trigonal Mg₃PSb [No. 156] / PET-MAD-S 1.6+D3(BJ) (machine-learned potential) / formation energy: -0.6 eV/atom
trigonal In₂Ga₂SSe₃ [No. 156] / vdW-DF / formation energy: -0.6 eV/atom
trigonal HgCdSTe [No. 156] / MACE-MPA-0 (machine-learned potential) / formation energy: -0.3 eV/atom
trigonal Hf₂ZrVTe₈ [No. 164] / PBE+D3(BJ) / formation energy: -0.7 eV/atom
cubic CeZrNi₄ [No. 216] / PBE (remark: doubtful: it includes the strain energy of another functional's geometry) / formation energy: -0.3 eV/atom
WNbC2 [R-3m] / PBE / formation energy: -0.2 eV/atom
cubic V₃In₂N [No. 213] / PET-OMat-S (machine-learned potential) / formation energy: -0.1 eV/atom
orthorhombic Sr₂HfTiO₆ [No. 38] / PBEsol (remark: doubtful: it includes the strain energy of another functional's geometry) / formation energy: -3.3 eV/atom
rhombohedral LiBiO₃ (lithium bismuthate) [No. 167] / PBEsol / formation energy: -1.2 eV/atom
monoclinic MgCdZnO₃ [No. 4] / PBEsol (remark: doubtful: it relaxed to a cell whose proportions differ from the given one's by over 8%) / formation energy: -1.7 eV/atom
Si2SbAsTe5 [P3m1], P3m1 order with 10% unlike pairs / LDA (remark: doubtful: it includes the strain energy of another functional's geometry) / formation energy: 0.1 eV/atom
V2Nb [P-3m1] / PBEsol (remark: doubtful: it includes the strain energy of another functional's geometry) / formation energy: 0.4 eV/atom